{"formula": "Ca2Zn2P3", "sg": "C2/m", "xc": "r2SCAN+SOC", "remark": "The undoped crystal's own electrons and holes change the coefficient by 10 μV/K or more up to 10¹⁸ per cm³ at 600 K and up to 10¹⁹ at 900 K, and the second set's often at heavier doping and lower temperature too. Those values hang on the gap, and on giving electrons and holes the same relaxation time. r2SCAN usually makes a gap too narrow. HSE06 gives these bands a gap of 0.98 eV", "intrinsic S at T = 300 K along the principal axis with the smallest σ [μV K⁻¹]": -372, "intrinsic S at T = 600 K along the principal axis with the smallest σ [μV K⁻¹]": -256, "intrinsic S at T = 900 K along the principal axis with the smallest σ [μV K⁻¹]": -202}
{"formula": "SnAs4Se7", "sg": "P-3m1", "xc": "HSE06+SOC", "Seebeck coefficient Sa of the undoped material at 300 K [μV K⁻¹]": -279, "Seebeck coefficient Sa of the undoped material at 600 K [μV K⁻¹]": -169, "Seebeck coefficient Sa of the undoped material at 900 K [μV K⁻¹]": -131}
{"formula": "BaSr2AsN", "sg": "P4/mmm", "xc": "HSE06+SOC", "Seebeck coefficient Sa of the undoped material at 300 K [μV K⁻¹]": -390, "Seebeck coefficient Sa of the undoped material at 600 K [μV K⁻¹]": -332, "Seebeck coefficient Sa of the undoped material at 900 K [μV K⁻¹]": -308, "thermopower S (undoped, c direction, 300 K) [μV K⁻¹]": -335, "thermopower S (undoped, c direction, 600 K) [μV K⁻¹]": -121, "thermopower S (undoped, c direction, 900 K) [μV K⁻¹]": -31}
{"formula": "ordered Cd0.5Zn0.5Te", "sg": "Cm", "xc": "r2SCAN+SOC", "Seebeck coefficient S of the undoped material in its most conductive direction at 600 K [μV K⁻¹]": -627, "Seebeck coefficient S of the undoped material in its most conductive direction at 900 K [μV K⁻¹]": -413, "intrinsic S at T = 600 K along the principal axis with the second-largest σ [μV K⁻¹]": -697, "intrinsic S at T = 900 K along the principal axis with the second-largest σ [μV K⁻¹]": -450, "intrinsic S at T = 600 K along the principal axis with the smallest σ [μV K⁻¹]": -704, "intrinsic S at T = 900 K along the principal axis with the smallest σ [μV K⁻¹]": -444}
{"formula": "pyrite-type palladium dinitride", "sg": "Pa-3", "xc": "HSE06+SOC", "S_undoped(300 K) [μV K⁻¹]": 10, "S_undoped(600 K) [μV K⁻¹]": 6, "S_undoped(900 K) [μV K⁻¹]": 5}
{"formula": "SrSnSeS", "sg": "Pmm2", "xc": "HSE06+SOC", "S_undoped(300 K) [μV K⁻¹]": 186, "S_undoped(600 K) [μV K⁻¹]": 119, "S_undoped(900 K) [μV K⁻¹]": 96}
{"formula": "Li3TbBi2", "sg": "P-3m1", "xc": "HSE06", "Seebeck coefficient Sa of the undoped material at 300 K [μV K⁻¹]": -176, "Seebeck coefficient Sa of the undoped material at 600 K [μV K⁻¹]": -153, "Seebeck coefficient Sa of the undoped material at 900 K [μV K⁻¹]": -136, "thermopower S (undoped, c direction, 300 K) [μV K⁻¹]": 138, "thermopower S (undoped, c direction, 600 K) [μV K⁻¹]": 123, "thermopower S (undoped, c direction, 900 K) [μV K⁻¹]": 116}
{"formula": "barium monogermanide (BaGe)", "sg": "Cmcm", "xc": "HSE06+SOC", "thermopower S (undoped, c direction, 300 K) [μV K⁻¹]": -4, "thermopower S (undoped, c direction, 600 K) [μV K⁻¹]": -4, "thermopower S (undoped, c direction, 900 K) [μV K⁻¹]": -7}
{"formula": "NaCl-type yttrium(III) phosphide", "xc": "r2SCAN+SOC", "remark": "The undoped crystal's own electrons and holes change the coefficient by 10 μV/K or more up to 10²⁰ per cm³ at 300 K, up to 10²⁰ at 600 K and up to 10²¹ at 900 K, and the second set's often at heavier doping and lower temperature too. Those values, of which some even have their sign reversed, hang on the overlap, and on giving electrons and holes the same relaxation time. r2SCAN can close a real gap. HSE06 gives these bands no gap", "S_undoped(300 K) [μV K⁻¹]": -6, "S_undoped(600 K) [μV K⁻¹]": -12, "S_undoped(900 K) [μV K⁻¹]": -16}
{"formula": "AgAuS", "sg": "P2_1/m", "xc": "r2SCAN+SOC", "remark": "The undoped crystal's own electrons and holes change the coefficient by 10 μV/K or more up to 10¹⁸ per cm³ at 600 K and up to 10¹⁹ at 900 K, and the second set's often at heavier doping and lower temperature too. Those values, of which some even have their sign reversed, hang on the gap, and on giving electrons and holes the same relaxation time. r2SCAN usually makes a gap too narrow. HSE06 gives these bands a gap of 0.75 eV", "intrinsic S at T = 300 K along the principal axis with the smallest σ [μV K⁻¹]": 163, "intrinsic S at T = 600 K along the principal axis with the smallest σ [μV K⁻¹]": 153, "intrinsic S at T = 900 K along the principal axis with the smallest σ [μV K⁻¹]": 135}
{"formula": "BiCuSnS4", "sg": "Imma", "xc": "r2SCAN+SOC", "remark": "The undoped crystal's own electrons and holes change the coefficient by 10 μV/K or more up to 10²⁰ per cm³ at 300 K, up to 10²⁰ at 600 K and up to 10²¹ at 900 K, and the second set's often at heavier doping and lower temperature too. Those values, of which some even have their sign reversed, hang on the overlap, and on giving electrons and holes the same relaxation time. r2SCAN can close a real gap. HSE06 gives these bands a gap of 0.29 eV", "S_undoped(300 K) [μV K⁻¹]": -8, "S_undoped(600 K) [μV K⁻¹]": -36, "S_undoped(900 K) [μV K⁻¹]": -55}
{"formula": "mixed-valence perovskite CsAuI3", "xc": "HSE06+SOC", "Seebeck coefficient Sa of the undoped material at 600 K [μV K⁻¹]": -38, "Seebeck coefficient Sa of the undoped material at 900 K [μV K⁻¹]": -34, "thermopower S (undoped, c direction, 600 K) [μV K⁻¹]": 754, "thermopower S (undoped, c direction, 900 K) [μV K⁻¹]": 541}
{"formula": "Sn3SeS3", "sg": "P21/m", "xc": "r2SCAN+SOC", "remark": "The undoped crystal's own electrons and holes change the coefficient by 10 μV/K or more up to 10¹⁹ per cm³ at 300 K, up to 10²⁰ at 600 K and up to 10²⁰ at 900 K, and the second set's often at heavier doping and lower temperature too. Those values, of which some even have their sign reversed, hang on the overlap, and on giving electrons and holes the same relaxation time. r2SCAN can close a real gap. HSE06 gives these bands a gap of 0.20 eV", "intrinsic S at T = 300 K along the principal axis with the smallest σ [μV K⁻¹]": -177, "intrinsic S at T = 600 K along the principal axis with the smallest σ [μV K⁻¹]": -289, "intrinsic S at T = 900 K along the principal axis with the smallest σ [μV K⁻¹]": -291}
{"formula": "BaAg2GeSe3S", "sg": "P1", "xc": "r2SCAN+SOC", "remark": "The undoped crystal's own electrons and holes change the coefficient by 10 μV/K or more up to 10¹⁹ per cm³ at 900 K, and the second set's often at heavier doping and lower temperature too. Those values hang on the gap, and on giving electrons and holes the same relaxation time. r2SCAN usually makes a gap too narrow. HSE06 gives these bands a gap of 1.13 eV", "Seebeck coefficient S of the undoped material in its most conductive direction at 300 K [μV K⁻¹]": 154, "Seebeck coefficient S of the undoped material in its most conductive direction at 600 K [μV K⁻¹]": 34, "Seebeck coefficient S of the undoped material in its most conductive direction at 900 K [μV K⁻¹]": 9, "intrinsic S at T = 300 K along the principal axis with the second-largest σ [μV K⁻¹]": 161, "intrinsic S at T = 600 K along the principal axis with the second-largest σ [μV K⁻¹]": 71, "intrinsic S at T = 900 K along the principal axis with the second-largest σ [μV K⁻¹]": 52}
{"formula": "SrAg2GeSe2S2", "sg": "C2", "xc": "r2SCAN+SOC", "remark": "The undoped crystal's own electrons and holes change the coefficient by 10 μV/K or more up to 10¹⁸ per cm³ at 900 K, and the second set's often at heavier doping and lower temperature too. Those values hang on the gap, and on giving electrons and holes the same relaxation time. r2SCAN usually makes a gap too narrow. HSE06 gives these bands a gap of 1.09 eV", "S_undoped(300 K) [μV K⁻¹]": -231, "S_undoped(600 K) [μV K⁻¹]": -98, "S_undoped(900 K) [μV K⁻¹]": -53}
{"formula": "Ba2Pt3O8", "sg": "C2/m", "xc": "r2SCAN+SOC", "remark": "The undoped crystal's own electrons and holes change the coefficient by 10 μV/K or more up to 10¹⁸ per cm³ at 900 K, and the second set's often at heavier doping and lower temperature too. Those values hang on the gap, and on giving electrons and holes the same relaxation time. r2SCAN usually makes a gap too narrow. HSE06 gives these bands a gap of 2.56 eV", "S_undoped(600 K) [μV K⁻¹]": 378, "S_undoped(900 K) [μV K⁻¹]": 303}